Computed values

Calculations on hexagonal SrPtPb (P-6m2) with WC (remark: doubtful: it includes the strain energy of another functional's geometry) yield a structural energy difference relative to the P213 form of -35.61 meV per atom.